formula, symmetry, method, result
C₆H₁₅NO₂, P1̄, r2SCAN+rVV10, stiffness coefficient c45 -1.7 GPa; stiffness coefficient c46 0.7 GPa; stiffness coefficient c56 3.3 GPa
Bi₂Cu₂O₂TeSe, P4mm, r²SCAN, B/G ratio 2.77; speed of sound (longitudinal) 3.66 km s⁻¹; transverse wave speed cT 1.81 km s⁻¹; Debye sound velocity vD 2.03 km s⁻¹; Debye temp. 228 K; minimum lattice thermal conductivity κ_min 0.58 W/(m·K)
Ag₂Mn₂InS₆, C2/m, r²SCAN, ⟨V_Bader⟩(Ag) 18.1 Å3; ⟨V_Bader⟩(Mn) 9.9 Å3; ⟨V_Bader⟩(In) 14.5 Å3; ⟨V_Bader⟩(S) 23.6 Å3
Ag₅AuTe₆, P1̄, r2SCAN+rVV10, formation energy per atom -0.03 eV per atom
Ag₃Sb, Pmmn, r²SCAN, imaginary part of the dielectric constant due to interband transitions at 3 eV 15; imaginary part of the dielectric constant due to interband transitions at 5 eV 4.9
Ba₂As₆O₁₁, P1̄, r²SCAN, DOS effective mass md* of the conduction band 5.0 mₑ; conduction-band effective DOS at 300 K 2.8e+20 cm^-3; energy distance from the lowest conduction band to the next 0.18 eV; hole effective mass mh* 6.7 mₑ; density-of-states mass md* for holes 6.1 mₑ; effective valence band density of states (300 K) 3.8e+20 cm^-3
C₆H₁₀Cu₄I₄N₈S₂, P1̄, r2SCAN+rVV10, B/G ratio 2.03; speed of sound (longitudinal) 2.87 km s⁻¹; transverse wave speed cT 1.56 km s⁻¹; Debye sound velocity vD 1.74 km s⁻¹; Debye temp. 213 K; minimum lattice thermal conductivity κ_min 0.56 W/(m·K)
CaAu2Si, Cmcm, r²SCAN, imaginary part of the dielectric constant due to interband transitions at 3 eV 7.9; imaginary part of the dielectric constant due to interband transitions at 5 eV 5.8